First-principles data

Nd on Hg's site in HgZnTe2 [P-4m2] was studied in r2SCAN+rVV10 with HSE06 band edges (remark: 4f levels left out), where its ε(0/+1) − E_v equals 0.96 eV and its E_c − ε(0/+1) equals 0.00 eV.
Within PBE0, a defect pair of Hf-site Ca and Hf-site Al in monoclinic hafnium oxide [#14] (remark: the host may rearrange around Al_Hf–Ca_Hf(-1)) is found to have an ε(-3/-1) − E_v of 2.29 eV.
O on the F site in krieselite (Al2GeO4F2) was studied in r2SCAN with HSE06 band edges (remark: further charges may be stable), where its ε(-1/0) − E_v equals 2.83 eV and its E_c − ε(-1/0) equals 3.64 eV.
A Ba interstitial in Sr2BaO3 [#164] was studied in hybrid DFT (HSE06) (remark: further charges may be stable), where its ε(0/+2) − E_v equals 3.93 eV and its E_c − ε(0/+2) equals 0.23 eV.
Sb on the Na site in Na3SbO3 [#217] was studied in hybrid DFT (HSE06), where its ε(+1/+2) − E_v equals 1.16 eV, its E_c − ε(+1/+2) equals 2.93 eV, its ε(0/+1) − E_v equals 2.06 eV, its E_c − ε(0/+1) equals 2.03 eV, its ε(-1/0) − E_v equals 3.27 eV and its E_c − ε(-1/0) equals 0.82 eV.
Within DD-RSH-CAM, La-site Zr in La5Li5Si4N12 [#117] (Wyckoff position 2d (0, 0.5, 0.5)) (remark: further charges may be stable) is found to have an ε(-1/+1) − E_v of 3.62 eV and an E_c − ε(-1/+1) of 0.38 eV.
Within hybrid DFT (HSE06), a defect pair of Al-site Zn and Al-site Li in wurtzite aluminum nitride [#186] is found to have an ε(-3/-2) − E_v of 2.73 eV and an E_c − ε(-3/-2) of 2.87 eV.
A vacant Bi site in Bi2GeSe4 [#166] was studied in r2SCAN+rVV10 with HSE06 band edges (remark: further charges may be stable), where its ε(-3/+3) − E_v equals 0.06 eV and its E_c − ε(-3/+3) equals 0.80 eV.
Within r2SCAN with HSE06 band edges, a Sc interstitial in spinel magnesium scandium selenide is found to have an ε(+2/+3) − E_v of 1.28 eV, an E_c − ε(+2/+3) of 0.75 eV, an ε(+1/+2) − E_v of 1.71 eV, an E_c − ε(+1/+2) of 0.33 eV, an ε(0/+1) − E_v of 1.98 eV and an E_c − ε(0/+1) of 0.05 eV.
Within r2SCAN with HSE06 band edges, Cl vacancy in Ca(OH)Cl [P63mc] (remark: further charges may be stable) is found to have an ε(0/+1) − E_v of 5.17 eV, an E_c − ε(0/+1) of 1.73 eV, an ε(-1/0) − E_v of 6.17 eV and an E_c − ε(-1/0) of 0.73 eV.
A vacant B site in h-boron nitride was studied in PBE0 (remark: v_B can rearrange into a lower defect), where its ε(-1/0) − E_v equals 1.99 eV and its ε(-2/-1) − E_v equals 4.26 eV.
Interstitial H in AlSiP [P3m1] was studied in DD-RSH-CAM, where its ε(-1/+1) − E_v equals 1.29 eV and its E_c − ε(-1/+1) equals 0.44 eV.
Within r2SCAN with HSE06 band edges, a vacant O site in La2O4 [#12] (atomic position 4i: 0.15, 0, 0.86) (remark: further charges may be stable) is found to have an ε(-1/0) − E_v of 2.19 eV, an E_c − ε(-1/0) of 3.08 eV, an ε(-2/-1) − E_v of 2.24 eV and an E_c − ε(-2/-1) of 3.04 eV.
In-site Sn in InAg2BS4 [#82] was studied in DD-RSH-CAM (remark: further charges may be stable), where its ε(-1/+1) − E_v equals 1.86 eV and its E_c − ε(-1/+1) equals 0.65 eV.
Within hybrid DFT (HSE06), Hf-site Co in Hf3N4 (hafnium(IV) nitride) [#12] (atomic position 4i: 0.23, 0, 0.73) (remark: further charges may be stable) is found to have an ε(+2/+3) − E_v of 0.55 eV, an E_c − ε(+2/+3) of 1.34 eV, an ε(-1/+2) − E_v of 0.73 eV, an E_c − ε(-1/+2) of 1.16 eV, an ε(-2/-1) − E_v of 0.93 eV and an E_c − ε(-2/-1) of 0.95 eV.
Te-site Sb in Ag2TeS3 [#9] was studied in r2SCAN with HSE06 band edges, where its ε(-1/+1) − E_v equals 0.40 eV and its E_c − ε(-1/+1) equals 1.87 eV.
Within hybrid DFT (HSE06), S vacancy in antifluorite Na2S [Fm-3m] (remark: further charges may be stable) is found to have an ε(+1/+2) − E_v of 1.51 eV, an E_c − ε(+1/+2) of 2.02 eV, an ε(0/+1) − E_v of 2.50 eV and an E_c − ε(0/+1) of 1.03 eV.
Within hybrid DFT (HSE06), Se-site I in Na2Se3 (sodium triselenide) [#62] (Wyckoff site 4c, atomic coordinates 0.02, 0.25, 0.65) (remark: further charges may be stable) is found to have an ε(-1/+1) − E_v of 0.57 eV and an E_c − ε(-1/+1) of 0.83 eV.
A vacant Bi site in BiLaBa2O6 [#12] was studied in r2SCAN with HSE06 band edges, where its ε(+2/+3) − E_v equals 0.87 eV, its E_c − ε(+2/+3) equals 2.63 eV, its ε(-3/-1) − E_v equals 2.35 eV, its E_c − ε(-3/-1) equals 1.15 eV, its ε(-5/-3) − E_v equals 2.51 eV and its E_c − ε(-5/-3) equals 0.99 eV.
Ta-site Cr in wolframite indium tantalate was studied in r2SCAN with HSE06 band edges (remark: further charges may be stable), where its ε(0/+1) − E_v equals 1.91 eV, its E_c − ε(0/+1) equals 3.39 eV, its ε(-1/0) − E_v equals 2.32 eV, its E_c − ε(-1/0) equals 2.98 eV, its ε(-2/-1) − E_v equals 3.19 eV and its E_c − ε(-2/-1) equals 2.11 eV.
Cu-site Mg in Cu2AgPSe4 [#121] was studied in r2SCAN with HSE06 band edges (remark: further charges may be stable), where its ε(0/+1) − E_v equals 1.24 eV and its E_c − ε(0/+1) equals 0.01 eV.
Within DFT (r2SCAN), a defect pair of Ga-site Fe and Ga-site B in α-gallium nitride is found to have an ε(0/+1) − E_v of 0.08 eV and an ε(-1/0) − E_v of 2.35 eV.
Within hybrid DFT (HSE06), Bi on Pb's site in galena (PbS) [Fm-3m] (remark: further charges may be stable) is found to have an ε(0/+1) − E_v of 0.81 eV and an E_c − ε(0/+1) of 0.00 eV.
Se-site As in wurtzite beryllium selenide was studied in hybrid DFT (HSE06) (remark: further charges may be stable), where its ε(-1/0) − E_v equals 0.79 eV and its E_c − ε(-1/0) equals 3.33 eV.